Relaxed structures from a DFT study of Zn on Hf's site near the interface of amorphous HfO2 on amorphous InGaZnO4

They can include metastable forms and reference structures, such as a clean host or a free molecule. Learned potentials proposed many of the starting structures, and made any amorphous part.

A periodic cell (Ga40Hf79In40O320Zn41, charge -2), relaxed in HSE06:
520
Lattice="11 11 0 -11 11 0 0 0 26.3517" pbc="T T T"
O -3.078 12.088 0.037
O 8.06 12.109 0.029
O -4.949 8.448 0.09
O 6.102 8.489 0.088
In 1.688 20.307 0.164
O 0.22 1.181 0.297
In 1.713 9.375 0.262
O 4.391 5.803 0.425
O 4.34 16.763 0.41
O -5.793 11.119 0.468
O 5.095 11.208 0.547
O -7.573 8.3 0.633
Ga 0.856 4.412 0.745
O 3.446 8.348 0.664
Ga 0.819 15.306 0.697
O -0.643 16.551 0.85
O -0.612 5.708 0.911
In -1.388 13.071 0.918
In -1.427 2.264 1.014
Zn -5.899 13.046 0.997
Zn 5.184 13.098 1.05
O 0.149 8.07 1.139
O 0.234 18.877 1.112
Zn -4.055 7.496 1.548
Zn 6.958 7.467 1.531
O -3.325 9.816 1.486
O 7.736 9.845 1.485
O -3.812 5.448 1.598
O -3.826 16.415 1.638
In -6.185 9.586 1.78
In 4.877 9.612 1.798
In -1.259 20.429 1.835
O 1.845 5.524 1.937
In -1.31 9.573 1.896
O 0.749 10.356 1.892
In -9.327 12.07 1.875
In 1.921 12.072 1.917
O 0.77 21.157 1.913
Zn -3.797 11.623 1.994
Zn 7.297 11.643 2.02
O 0.69 13.808 1.971
O 1.833 16.327 1.963
In 3.617 17.64 2.142
O 0.858 3.098 2.167
Ga -2.019 5.586 2.208
In 3.622 6.657 2.184
O -7.489 13.114 2.174
Ga -2.011 16.494 2.19
O 3.623 13.212 2.283
O -2.251 18.423 2.303
O -2.281 7.485 2.351
O -4.487 13.428 2.376
O 6.613 13.464 2.374
Ga 0.634 6.857 2.468
Ga 0.667 17.726 2.483
O -1.8 14.665 2.648
O -1.783 3.772 2.651
O -1.79 11.892 2.682
O -5.667 7.764 2.756
O 5.363 7.772 2.753
O -7.789 10.429 2.82
O 3.238 10.486 2.847
O 9.186 12.043 2.793
Zn -4.897 15.246 2.797
Zn 6.18 15.272 2.81
Zn 2.823 3.767 2.904
Zn 2.951 14.858 2.918
O 1.973 7.908 3.126
O 2.007 18.767 3.147
O 4.437 4.885 3.429
O -5.158 10.863 3.38
O 5.895 10.874 3.397
Ga -9.301 9.586 3.541
O 4.53 15.951 3.476
Ga 1.668 9.685 3.587
O -0.551 16.913 3.624
O -0.542 6.035 3.664
Zn -6.823 11.94 3.66
Zn 4.27 11.959 3.733
Zn -2.939 13.457 3.788
In 0.077 14.831 3.784
In 0.056 3.986 3.895
Zn 8.149 13.494 3.857
O -0.816 20.289 3.934
O -0.774 9.33 3.955
O -9.819 11.611 4.079
O 1.214 11.627 4.13
O -3.367 5.974 4.535
In -1.938 7.628 4.538
O -3.368 16.979 4.527
In -1.931 18.587 4.512
In -0.828 11.395 4.61
In 10.163 11.354 4.59
O 1.968 15.051 4.591
O 1.968 4.097 4.655
In -5.244 7.14 4.702
In 5.782 7.186 4.717
Ga -4.194 10.374 4.832
O 3.689 6.875 4.931
Ga 6.844 10.38 4.864
O -3.787 8.633 5.004
O 7.245 8.637 5.013
O 3.67 17.837 5.007
O -4.231 14.241 5.074
O 6.811 14.228 5.107
O -0.825 2.699 5.226
O -2.848 11.648 5.249
O -0.773 13.632 5.213
O 8.186 11.612 5.324
O -8.964 9.425 5.414
O 2.065 9.465 5.45
O -7.282 12.683 5.385
O 3.74 12.728 5.425
In 3.638 4.87 5.535
In 3.617 15.837 5.568
Ga -3.754 4.805 5.903
Ga -3.764 15.802 5.884
Ga 2.993 8.038 6.124
In -9.008 11.618 6.063
In 2.014 11.637 6.106
Zn -5.59 13.135 6.056
Zn 5.442 13.144 6.091
Ga -8.019 8.034 6.158
O -5.378 5.594 6.321
O 5.622 5.622 6.298
O -5.047 11.079 6.331
O 5.949 11.077 6.341
O -1.123 7.516 6.485
O -0.054 10.746 6.512
O -1.112 18.489 6.459
O -0.047 21.742 6.501
Zn 0.348 19.791 6.744
O -6.29 8.483 6.77
O 4.719 8.478 6.763
Zn 0.363 8.799 6.755
Ga -0.387 3.06 6.969
Ga -0.373 14.05 6.955
Ga -3.285 11.969 7.081
Ga 7.73 11.962 7.125
O -2.69 4.899 7.416
O 1.793 7.428 7.355
O -2.697 15.892 7.396
O 1.78 18.442 7.397
O 0.045 4.773 7.462
Ga 4.854 10.149 7.492
Ga -6.152 10.158 7.48
O 0.045 15.762 7.455
O 0.981 1.922 7.604
O 3.295 4.533 7.565
Ga -1.265 6.103 7.603
O 0.988 12.923 7.618
O 3.26 15.513 7.584
Ga -1.267 17.089 7.589
Zn -5.462 6.968 7.718
Zn 5.541 6.966 7.726
O -7.899 10.719 7.695
O 3.121 10.737 7.727
O -4.551 13.23 7.716
O -1.818 2.169 7.801
O -1.822 13.167 7.768
O 6.457 13.219 7.75
Zn 1.734 5.614 8.07
O -2.573 10.602 8.094
O 8.444 10.598 8.135
Zn 1.717 16.621 8.1
In -0.629 11.382 8.437
In 10.39 11.386 8.439
O -3.833 7.289 8.694
O 7.172 7.281 8.7
O 0.578 9.532 8.848
O 0.568 20.535 8.846
In -3.216 3.459 8.938
In -3.215 14.453 8.92
O -5.282 10.413 9.052
O 5.729 10.402 9.062
Zn 2.022 2.262 9.153
Ga -8.652 9.998 9.247
Zn 2.019 13.27 9.172
Ga 4.189 4.544 9.252
O 4.501 6.444 9.269
O -0.779 6.676 9.346
In -3.468 9.197 9.27
In 7.537 9.185 9.288
Ga 2.351 10.005 9.265
Ga 4.184 15.542 9.264
O 4.493 17.441 9.262
O -0.779 17.666 9.334
Zn -5.506 12.399 9.448
Zn 5.494 12.392 9.465
O -7.079 13.694 9.546
O 3.922 13.693 9.562
O -7.397 8.908 10.01
O 3.605 8.906 10.016
O -4.907 15.482 9.995
O 6.091 15.488 10.002
O 2.386 5.403 10.108
Ga -0.123 8.331 10.076
O 2.385 16.4 10.12
Ga -0.123 19.323 10.069
O -8.857 11.472 10.273
O 2.138 11.474 10.292
O -3.832 12.962 10.291
O 7.167 12.965 10.31
O -0.908 0.909 10.402
O -0.918 11.908 10.397
In -4.69 6.6 10.547
Ga 3.141 7.136 10.548
Ga 3.142 18.138 10.546
O -2.013 3.966 10.623
In 6.311 6.592 10.553
O -1.749 9.024 10.601
O -2.013 14.96 10.61
O -1.745 20.008 10.612
Ga -1.396 5.69 10.795
Ga -1.399 16.684 10.787
O 1.349 2.761 10.938
O 1.343 13.764 10.952
O 1.371 7.893 11.074
O -4.544 8.771 11.078
O 6.455 8.761 11.092
Ga -6.103 9.849 11.088
Ga 4.897 9.842 11.099
O 1.369 18.889 11.067
O -5.98 11.676 11.296
O 5.015 11.67 11.304
In -2.678 11.682 11.374
In 8.332 11.68 11.374
Ga 1.691 4.413 11.627
O -2.845 6.441 11.616
Zn -10.353 11.615 11.557
Zn 0.634 11.615 11.56
In -7.628 12.854 11.561
In 3.369 12.851 11.576
Ga 1.69 15.416 11.644
O -2.845 17.431 11.617
Zn -4.219 14.366 11.696
Zn 6.78 14.365 11.708
O -0.014 5.211 11.903
O -6.469 6.733 11.871
O 4.529 6.731 11.877
O -0.022 16.21 11.904
O 3.472 3.92 12.153
O 3.472 14.919 12.165
In -1.139 3.246 12.48
In -2.424 8.455 12.543
In -1.139 14.247 12.478
In -2.427 19.446 12.55
O 0.269 9.942 12.554
O 0.28 20.946 12.551
O -6.768 9.426 12.775
O 4.227 9.422 12.784
Ga 4.452 5.221 12.893
O -3.063 13.178 12.893
O 7.941 13.174 12.898
Ga 4.454 16.227 12.892
Ga 1.041 8.322 12.958
O -2.958 10.508 13
O 8.051 10.505 12.999
Ga 1.042 19.321 12.951
O -4.827 15.527 13.147
O 6.176 15.534 13.148
O -0.222 1.568 13.186
O -0.224 12.566 13.185
O -8.371 12.027 13.305
O 2.63 12.022 13.319
O 1.999 6.698 13.444
O -0.624 7.485 13.354
O 1.998 17.695 13.435
O -0.624 18.49 13.36
Zn -5.474 8.284 13.489
Zn 5.518 8.268 13.488
O 1.153 3.919 13.588
O 1.148 14.921 13.595
Zn -3.252 5.806 13.725
Zn -3.259 16.796 13.731
O -3.775 7.645 13.833
O 7.219 7.633 13.834
O -1.616 4.617 13.987
Zn -0.695 10.725 13.963
Zn 10.305 10.724 13.955
O -1.619 15.614 13.991
Hf 0.221 5.729 14.13
Zn -7.736 10.333 14.133
Zn 3.268 10.33 14.149
Hf 0.216 16.735 14.135
Hf 1.434 2.127 14.465
Hf 1.431 13.127 14.471
Hf -3.582 11.963 14.622
Hf 7.426 11.966 14.619
O 4.253 5.516 14.717
O 1.846 8.859 14.731
O 4.257 16.522 14.717
O 1.849 19.862 14.716
O -5.351 13.252 15.077
O 5.661 13.259 15.075
Hf 2.985 7.145 15.261
O -6.282 8.217 15.316
O 4.712 8.21 15.319
Hf 2.988 18.154 15.252
O -2.032 10.878 15.365
O 8.974 10.884 15.363
Hf -5.342 15.228 15.408
Hf 5.667 15.238 15.405
O -10.324 11.321 15.495
O 0.675 11.313 15.503
O -3.654 5.192 15.666
O -4.907 10.831 15.722
O 6.096 10.824 15.712
O -2.569 13.346 15.711
O 8.441 13.354 15.704
O -3.664 16.181 15.676
O 1.648 5.67 15.817
O -8.121 13.618 15.843
O 2.881 13.617 15.844
O 1.644 16.688 15.809
O 0.096 2.792 15.926
O -0.795 6.009 15.913
O 0.085 13.777 15.92
O -0.8 17.003 15.919
O -7.658 10.746 16.037
O 3.351 10.744 16.055
Hf -1.807 4.265 16.199
Hf -1.804 15.256 16.197
Hf -6.479 12.256 16.537
Hf 4.547 12.255 16.534
Hf -0.994 1.155 16.555
Hf -1.001 12.146 16.56
Hf -9.674 9.743 16.712
Hf 1.328 9.739 16.722
Hf -5.143 9.027 16.775
Hf 5.855 9.023 16.77
O -3.461 8.047 16.92
O 7.524 8.031 16.902
O 2.413 7.857 17.128
O -0.176 8.256 17.126
O 2.423 18.874 17.117
O -0.172 19.25 17.107
O -5.629 15.26 17.336
O 5.398 15.269 17.334
Hf 0.611 6.408 17.446
Hf 1.77 3.343 17.485
Hf 1.788 14.338 17.491
Hf 0.618 17.405 17.451
O -0.104 4.339 17.647
O -0.092 15.319 17.635
O -0.493 10.599 17.793
O 10.507 10.596 17.782
O -5.878 7.404 17.9
O 5.112 7.395 17.904
O -2.681 15.593 17.948
O -2.679 4.61 17.952
O -5.155 12.472 18.047
O 5.884 12.458 18.033
Hf -1.942 8.754 18.127
Hf -1.946 19.731 18.104
Hf -4.231 6.103 18.157
Hf -4.247 17.077 18.15
O -1.659 1.967 18.273
O -8.734 10.284 18.339
O -1.642 12.962 18.286
O -7.542 13.27 18.262
O 3.506 13.265 18.255
O 2.275 10.255 18.358
O -5.88 9.924 18.496
O 5.128 9.911 18.504
O -3.026 10.4 18.542
O 7.985 10.381 18.529
O 2.129 16.132 18.531
O 2.111 5.137 18.553
O 1.017 1.991 18.664
O 1.07 12.973 18.671
Hf -7.452 8.508 19.012
Hf 3.574 8.495 19.023
O -2.848 7.186 19.191
Hf -5.804 14.202 19.172
Hf 5.262 14.192 19.157
O -2.866 18.154 19.166
Hf -1.128 3.742 19.307
O -0.383 6.146 19.314
Hf -1.135 14.752 19.299
O -0.399 17.089 19.301
Hf -1.297 11.389 19.637
Hf 9.721 11.401 19.614
O -5.132 5.284 19.693
O 1.699 7.77 19.689
Hf -4.683 11.258 19.744
Hf -8.469 11.836 19.723
Hf 2.609 11.834 19.689
O -5.155 16.258 19.695
O 1.676 18.739 19.652
Hf 6.357 11.221 19.75
O -0.991 9.005 19.945
O -1.005 19.89 19.907
O -4.176 13.493 20.18
O 6.887 13.505 20.172
Hf 1.389 5.752 20.382
O -6.462 12.294 20.376
O 4.61 12.264 20.36
Hf 1.408 16.754 20.37
O -2.335 4.761 20.507
O -2.355 15.741 20.508
O -6.719 7.588 20.632
O -7.958 9.92 20.581
O 3.057 9.928 20.61
O -10.451 11.114 20.588
O 0.566 11.164 20.608
O -1.224 2.159 20.702
O 4.294 7.585 20.652
O -1.24 13.163 20.723
O 0.459 15.007 20.704
O 0.405 4.053 20.768
O -6.867 14.838 20.8
O 4.226 14.803 20.793
Hf -1.721 6.668 20.908
O 8.164 11.142 20.89
O -2.878 11.168 20.898
Hf -1.73 17.653 20.886
Hf 0.828 9.119 21.026
Hf 0.762 20.088 21.043
O -4.998 9.928 21.419
O 6.042 9.91 21.416
O 2.334 12.977 21.395
O -8.79 12.972 21.453
Hf 4.666 5.725 21.604
Hf 4.693 16.715 21.59
Hf -3.431 3.561 21.735
O 0.182 7.047 21.732
Hf -3.486 14.563 21.735
O 0.182 17.95 21.725
O -3.066 7.828 21.837
Hf 0.43 13.208 21.849
O -3.085 18.778 21.828
Hf 0.319 2.234 22.013
O 2.557 5.954 21.986
O 2.589 16.902 21.956
Hf -6.805 9.206 22.227
O -4.462 5.205 22.28
Hf 4.25 9.256 22.258
Hf -6.909 13.345 22.341
Hf 4.192 13.327 22.335
O -4.503 16.212 22.283
Hf 8.046 9.739 22.367
Hf -3.087 9.771 22.365
O -0.878 20.44 22.414
O -0.915 9.545 22.549
O 2.109 19.647 22.544
O 2.108 8.716 22.592
O -2.03 5.646 22.816
O -6.968 11.231 22.819
O -2.055 16.585 22.816
O 4.145 11.25 22.861
O -4.851 13.446 22.891
O 6.265 13.406 22.898
O -5.886 7.367 23.042
O -2.08 2.854 23.097
O 5.105 7.42 23.09
O 4.134 4.299 23.225
O -2.262 13.849 23.175
O 4.198 15.261 23.209
Hf 1.56 6.999 23.446
O 0.636 11.788 23.437
Hf 1.536 17.945 23.448
Hf -3.738 6.731 23.548
O 0.42 14.349 23.503
Hf -3.725 17.721 23.547
O 0.45 0.899 23.642
O 0.507 3.474 23.571
O -2.471 11.124 23.98
O 8.545 11.078 23.966
O 7.344 8.747 24.089
O -3.752 8.778 24.079
Zn -0.51 21.243 24.146
Hf -1.251 4.439 24.284
Hf -0.585 10.401 24.348
O -7.736 13.114 24.334
O 3.278 13.111 24.301
Hf -1.304 15.388 24.295
O -6.978 9.246 24.433
O 4.003 9.311 24.502
Hf 7.544 12.856 24.452
Hf -3.635 12.965 24.518
O 0.114 6.074 24.574
O -4.857 11.318 24.569
O 0.123 16.922 24.559
O 2.978 6.396 24.696
O 6.188 11.331 24.686
O 2.984 17.326 24.658
Hf -6.868 11.218 24.834
O 0.723 19.437 24.849
O -5.083 5.901 24.89
O 0.649 8.662 24.898
Hf 4.188 11.27 24.914
O -5.095 16.893 24.883
Hf 1.211 13.032 24.988
Hf 1.232 2.066 25.101
Hf 3.972 4.412 25.193
O -2.475 6.408 25.213
Hf 3.942 15.371 25.174
O -2.465 17.364 25.2
O -2.833 3.638 25.344
Hf -6.409 7.429 25.293
Hf 4.613 7.475 25.315
O -2.82 14.635 25.468
Hf 7.487 10.013 25.733
Hf -0.834 7.308 25.842
O -1.7 9.256 25.839
Hf -3.705 10.031 25.759
O -5.502 14.152 25.806
Hf -0.783 18.244 25.807
O -0.323 3.471 25.943
O -0.177 11.751 25.908
O 5.444 14.21 25.877
O -0.305 14.276 25.904
O -1.56 20.22 25.909
O 2.252 3.747 26.047
O -8.584 11.238 26.001
O 2.207 14.678 25.995
O 2.39 11.406 26.126
Zn -4.194 4.734 26.18
Zn -4.192 15.778 26.202
